(101)-oriented α-cristobalite SiO2 with 4.9 single surface silanol groups per square nanometer, etch step (*NH)(*O)2SiF + CH3F(g) → (*NH)(*O)SiF2 + *OCH3 (CH3F breaking the Si-O back bond; NH in place of one of the site's O neighbours), computational cell spanning 1.63 nm² in the surface plane by HSE06-D3(BJ)//r2SCAN+rVV10 with a CCSD(T) cluster correction (remark: r2SCAN+rVV10 missed its lab check on barriers) -> activation barrier relative to the adsorbed reactants 3.62 eV, TS energy relative to isolated reactants 3.21 eV, activation energy of the reverse reaction 2.15 eV
rutile TiO2 with 2 Ga for Ti and 2 Sb for Ti in 8 formula units, lowest arrangement found, stress-free, space group Cmmm, the ideal rutile cell's axes a ≤ b, single domain at 0 K and fixed strain by DFT (LDA) (remark: the same calculation in r2SCAN+rVV10 missed its lab check; undoped rutile TiO2 comes out much too soft) -> secant permittivity along c between ±1 MV/cm 75.7, electric-field-induced polarisation in the c direction at 1 MV/cm 6.61 μC/cm2, energy-storage density W at E = 1 MV/cm (E ∥ c) 3.21 J/cm³
Al(C2H5)3* → Al(C2H5)2* + C2H5* on acac-precovered, Al-terminated θ-CuAl2(001) (2.2 acac/nm²), 1.83 nm² cell, acac: acetylacetonate by rev-vdW-DF2 (remark: this method missed its lab check on clean surfaces' barriers; the surface itself rearranges; the layer rearranges into a higher form than its reference, and a lower one may exist; the layer has a lower arrangement that the search missed; only an estimate, as no saddle converged) -> activation energy from the adsorbed reactant 0.53 eV
isolated Kr⁰–Cs⁰ atom pair, lowest-energy spin-unrestricted solution found by scalar-relativistic r2SCAN -> ⟨S²⟩ value at R = 2.2 Å 0.75, ⟨S²⟩ value at R = 2.4 Å 0.75, ⟨S²⟩ value at R = 2.6 Å 0.75, ⟨S²⟩ value at R = 2.8 Å 0.75, ⟨S²⟩ value at R = 3 Å 0.75, ⟨S²⟩ value at R = 3.25 Å 0.75
amorphous In-Ga-Zn oxide (In:Ga:Zn = 2:1:2), O atom (neighbours Zn at 2.05 Å (which has 4 O), In at 2.16 Å (5 O), In at 2.32 Å (5 O), In at 2.32 Å (5 O)), defect-free, quenched sample 1 by LAK ΔSCF on r2SCAN geometries (remark: not checked against measurements; a learned potential made the glass) -> core-electron binding energy shift ΔCEBE of O 1s from the O mean in the defect-free film -0.56 eV
4H-SiC (P63mc), pair made of interstitial H and Si-site Ti, 4H, q = -1, Cs symmetry by HSE06 at r2SCAN's lattice -> length of the defect's H-Ti bond 1.735 Å
isolated Y⁰–Pb⁰ atom pair, lowest-energy spin-unrestricted solution found by scalar-relativistic CCSD(T) (remark: unlike r2SCAN's) -> net number of unpaired electrons at 2.6 Å 3
one Sn atom filling a single Ta vacancy 0.8 Å beneath the Si-terminated (10-12) facet of TaSi2, Sn displaced from the lattice site after relaxation by BEEF-vdW on rescaled rev-vdW-DF2 geometries (remark: the same calculation in rev-vdW-DF2 missed its lab check on pure metals; reference state: metastable, as a structure with a displaced host atom lies lower) -> E_segr from a like site at 4.2 Å depth to this site (negative if exothermic) -3.44 eV